1. non-crystalline 53.6La2O3·28.2Ta2O5·9.1ZrO2·9.1TeO2: r2SCAN+rVV10 (remark: a learned potential made the glass) vibrational specific heat (harmonic, T = 500 K) 0.364 J/g·K, vibrational specific heat (harmonic, T = 600 K) 0.374 J/g·K
2. non-crystalline 63.3HfO2·19Lu2O3·7.6La2O3·10.1SiO2: r2SCAN+rVV10 (remark: a learned potential made the glass) vibrational specific heat (harmonic, T = 100 K) 0.127 J/g·K, vibrational specific heat (harmonic, T = 150 K) 0.183 J/g·K, vibrational specific heat (harmonic, T = 200 K) 0.226 J/g·K, vibrational specific heat (harmonic, T = 250 K) 0.259 J/g·K, vibrational specific heat (harmonic, T = 300 K) 0.282 J/g·K, vibrational specific heat (harmonic, T = 400 K) 0.312 J/g·K
3. non-crystalline 56ZnO·29.7MgO·10.3Al2O3·4Ga2O3: r2SCAN+rVV10 (remark: a learned potential made the glass) vibrational specific heat (harmonic, T = 500 K) 0.713 J/g·K, vibrational specific heat (harmonic, T = 600 K) 0.738 J/g·K
4. a-Fe84Sn16: r2SCAN (remark: a learned potential made the glass; some cells are partly ordered) vibrational specific heat (harmonic, T = 100 K) 0.226 J/g·K, vibrational specific heat (harmonic, T = 150 K) 0.293 J/g·K, vibrational specific heat (harmonic, T = 200 K) 0.325 J/g·K, vibrational specific heat (harmonic, T = 250 K) 0.342 J/g·K, vibrational specific heat (harmonic, T = 300 K) 0.353 J/g·K, vibrational specific heat (harmonic, T = 400 K) 0.363 J/g·K
5. non-crystalline Zr0.88Y0.12O1.34N0.4: r2SCAN+rVV10 (remark: a learned potential made the glass) vibrational specific heat (harmonic, T = 500 K) 0.520 J/g·K, vibrational specific heat (harmonic, T = 600 K) 0.536 J/g·K
6. non-crystalline Si22Sb12Te27Se39: r2SCAN+rVV10 (remark: a learned potential made the glass) vibrational specific heat (harmonic, T = 100 K) 0.192 J/g·K, vibrational specific heat (harmonic, T = 150 K) 0.227 J/g·K, vibrational specific heat (harmonic, T = 200 K) 0.247 J/g·K, vibrational specific heat (harmonic, T = 250 K) 0.260 J/g·K, vibrational specific heat (harmonic, T = 300 K) 0.268 J/g·K, vibrational specific heat (harmonic, T = 400 K) 0.277 J/g·K
7. non-crystalline 66.7SiO2·14.7B2O3·12Li2O·6.7Al2O3: r2SCAN+rVV10 (remark: a learned potential made the glass) vibrational specific heat (harmonic, T = 100 K) 0.302 J/g·K, vibrational specific heat (harmonic, T = 150 K) 0.471 J/g·K, vibrational specific heat (harmonic, T = 200 K) 0.615 J/g·K, vibrational specific heat (harmonic, T = 250 K) 0.736 J/g·K, vibrational specific heat (harmonic, T = 300 K) 0.837 J/g·K, vibrational specific heat (harmonic, T = 400 K) 0.991 J/g·K
8. amorphous Co38Ni33B29: r2SCAN (remark: a learned potential made the glass) vibrational specific heat (harmonic, T = 100 K) 0.224 J/g·K, vibrational specific heat (harmonic, T = 150 K) 0.325 J/g·K, vibrational specific heat (harmonic, T = 200 K) 0.391 J/g·K, vibrational specific heat (harmonic, T = 250 K) 0.435 J/g·K, vibrational specific heat (harmonic, T = 300 K) 0.464 J/g·K, vibrational specific heat (harmonic, T = 400 K) 0.499 J/g·K
9. amorphous Si49B37Al14 oxynitride with 48% N: r2SCAN+rVV10 (remark: a learned potential made the glass) vibrational specific heat (harmonic, T = 500 K) 1.05 J/g·K, vibrational specific heat (harmonic, T = 600 K) 1.14 J/g·K
10. non-crystalline 60.1TiO2·25.2Nb2O5·14.7Ta2O5: r2SCAN+rVV10 (remark: a learned potential made the glass) vibrational specific heat (harmonic, T = 500 K) 0.559 J/g·K, vibrational specific heat (harmonic, T = 600 K) 0.580 J/g·K
11. non-crystalline 73.9In2O3·26.1MgO: r2SCAN+rVV10 (remark: a learned potential made the glass) vibrational specific heat (harmonic, T = 500 K) 0.445 J/g·K, vibrational specific heat (harmonic, T = 600 K) 0.457 J/g·K
12. a-Ni63B37: r2SCAN (remark: a learned potential made the glass) vibrational specific heat (harmonic, T = 500 K) 0.559 J/g·K, vibrational specific heat (harmonic, T = 600 K) 0.573 J/g·K
13. non-crystalline 50SnO2·30GeO2·20WO3: r2SCAN+rVV10 (remark: a learned potential made the glass) vibrational specific heat (harmonic, T = 500 K) 0.454 J/g·K, vibrational specific heat (harmonic, T = 600 K) 0.472 J/g·K
14. amorphous Sn60Zn33Al7 oxide: r2SCAN+rVV10 (remark: a learned potential made the glass) vibrational specific heat (harmonic, T = 500 K) 0.486 J/g·K, vibrational specific heat (harmonic, T = 600 K) 0.502 J/g·K
15. non-crystalline 52SnO2·35ZnO·13WO3: r2SCAN+rVV10 (remark: a learned potential made the glass) vibrational specific heat (harmonic, T = 500 K) 0.452 J/g·K, vibrational specific heat (harmonic, T = 600 K) 0.466 J/g·K
16. non-crystalline 70.9Ta2O5·18.8HfO2·10.3TiO2: r2SCAN+rVV10 (remark: a learned potential made the glass) vibrational specific heat (harmonic, T = 100 K) 0.129 J/g·K, vibrational specific heat (harmonic, T = 150 K) 0.189 J/g·K, vibrational specific heat (harmonic, T = 200 K) 0.236 J/g·K, vibrational specific heat (harmonic, T = 250 K) 0.271 J/g·K, vibrational specific heat (harmonic, T = 300 K) 0.298 J/g·K, vibrational specific heat (harmonic, T = 400 K) 0.333 J/g·K
17. non-crystalline 31Ga2O3·24In2O3·45HfO2: r2SCAN+rVV10 (remark: a learned potential made the glass) vibrational specific heat (harmonic, T = 100 K) 0.156 J/g·K, vibrational specific heat (harmonic, T = 150 K) 0.228 J/g·K, vibrational specific heat (harmonic, T = 200 K) 0.283 J/g·K, vibrational specific heat (harmonic, T = 250 K) 0.325 J/g·K, vibrational specific heat (harmonic, T = 300 K) 0.356 J/g·K, vibrational specific heat (harmonic, T = 400 K) 0.395 J/g·K
18. a-Ni44Au31B18P7: r2SCAN (remark: a learned potential made the glass) vibrational specific heat (harmonic, T = 500 K) 0.261 J/g·K, vibrational specific heat (harmonic, T = 600 K) 0.265 J/g·K
19. non-crystalline Si0.52La0.25Zr0.23O1.557N0.212: r2SCAN+rVV10 (remark: a learned potential made the glass) vibrational specific heat (harmonic, T = 100 K) 0.194 J/g·K, vibrational specific heat (harmonic, T = 150 K) 0.292 J/g·K, vibrational specific heat (harmonic, T = 200 K) 0.369 J/g·K, vibrational specific heat (harmonic, T = 250 K) 0.430 J/g·K, vibrational specific heat (harmonic, T = 300 K) 0.479 J/g·K, vibrational specific heat (harmonic, T = 400 K) 0.548 J/g·K
20. non-crystalline 77.8SnO2·11.1In2O3·11.1ZnO: r2SCAN+rVV10 (remark: a learned potential made the glass) vibrational specific heat (harmonic, T = 500 K) 0.443 J/g·K, vibrational specific heat (harmonic, T = 600 K) 0.457 J/g·K
21. non-crystalline Ga19As36Se45: r2SCAN+rVV10 (remark: a learned potential made the glass) vibrational specific heat (harmonic, T = 500 K) 0.323 J/g·K, vibrational specific heat (harmonic, T = 600 K) 0.325 J/g·K
22. non-crystalline 74.2HfO2·14.5Nb2O5·11.3Al2O3: r2SCAN+rVV10 (remark: a learned potential made the glass) vibrational specific heat (harmonic, T = 500 K) 0.406 J/g·K, vibrational specific heat (harmonic, T = 600 K) 0.421 J/g·K
23. a-Zr47Cu31Al13Ni9: r2SCAN (remark: a learned potential made the glass) vibrational specific heat (harmonic, T = 500 K) 0.342 J/g·K, vibrational specific heat (harmonic, T = 600 K) 0.344 J/g·K
24. non-crystalline Si57N13H30 (2.088 g/cc): r2SCAN+rVV10 (remark: a learned potential made the glass) vibrational specific heat (harmonic, T = 500 K) 1.06 J/g·K, vibrational specific heat (harmonic, T = 600 K) 1.11 J/g·K
25. non-crystalline Si30B6C50H14 (2.181 g/cc): r2SCAN+rVV10 (remark: a learned potential made the glass) vibrational specific heat (harmonic, T = 500 K) 1.18 J/g·K, vibrational specific heat (harmonic, T = 600 K) 1.28 J/g·K
26. amorphous Ge49Te29Se22: r2SCAN+rVV10 (remark: a learned potential made the glass) vibrational specific heat (harmonic, T = 100 K) 0.207 J/g·K, vibrational specific heat (harmonic, T = 150 K) 0.240 J/g·K, vibrational specific heat (harmonic, T = 200 K) 0.255 J/g·K, vibrational specific heat (harmonic, T = 250 K) 0.262 J/g·K, vibrational specific heat (harmonic, T = 300 K) 0.267 J/g·K, vibrational specific heat (harmonic, T = 400 K) 0.271 J/g·K
27. non-crystalline In8Ge9As10Te73: r2SCAN+rVV10 (remark: a learned potential made the glass) vibrational specific heat (harmonic, T = 100 K) 0.174 J/g·K, vibrational specific heat (harmonic, T = 150 K) 0.194 J/g·K, vibrational specific heat (harmonic, T = 200 K) 0.202 J/g·K, vibrational specific heat (harmonic, T = 250 K) 0.206 J/g·K, vibrational specific heat (harmonic, T = 300 K) 0.209 J/g·K, vibrational specific heat (harmonic, T = 400 K) 0.211 J/g·K
28. non-crystalline B40C26N29H5 (2.965 g/cc): r2SCAN+rVV10 (remark: a learned potential made the glass; the glass is under strong stress) vibrational specific heat (harmonic, T = 500 K) 1.35 J/g·K, vibrational specific heat (harmonic, T = 600 K) 1.53 J/g·K
29. amorphous Si85C15 at 2.364 g/cm³: r2SCAN+rVV10 (remark: a learned potential made the glass) vibrational specific heat (harmonic, T = 500 K) 0.870 J/g·K, vibrational specific heat (harmonic, T = 600 K) 0.898 J/g·K
30. a-Fe77W8B15: r2SCAN (remark: a learned potential made the glass) vibrational specific heat (harmonic, T = 100 K) 0.199 J/g·K, vibrational specific heat (harmonic, T = 150 K) 0.277 J/g·K, vibrational specific heat (harmonic, T = 200 K) 0.322 J/g·K, vibrational specific heat (harmonic, T = 250 K) 0.349 J/g·K, vibrational specific heat (harmonic, T = 300 K) 0.366 J/g·K, vibrational specific heat (harmonic, T = 400 K) 0.386 J/g·K
31. non-crystalline Ge35Sb14Te22Se29: r2SCAN+rVV10 (remark: a learned potential made the glass) vibrational specific heat (harmonic, T = 100 K) 0.202 J/g·K, vibrational specific heat (harmonic, T = 150 K) 0.232 J/g·K, vibrational specific heat (harmonic, T = 200 K) 0.246 J/g·K, vibrational specific heat (harmonic, T = 250 K) 0.253 J/g·K, vibrational specific heat (harmonic, T = 300 K) 0.257 J/g·K, vibrational specific heat (harmonic, T = 400 K) 0.261 J/g·K
32. amorphous Ti42Te58 oxide: r2SCAN+rVV10 (remark: a learned potential made the glass) vibrational specific heat (harmonic, T = 100 K) 0.198 J/g·K, vibrational specific heat (harmonic, T = 150 K) 0.290 J/g·K, vibrational specific heat (harmonic, T = 200 K) 0.360 J/g·K, vibrational specific heat (harmonic, T = 250 K) 0.412 J/g·K, vibrational specific heat (harmonic, T = 300 K) 0.451 J/g·K, vibrational specific heat (harmonic, T = 400 K) 0.501 J/g·K